First-principles data

[DFT-PBE] InSc5N6 (100) (No. 12), 14.4 Å film: ionization potential (IP) = 3.5 eV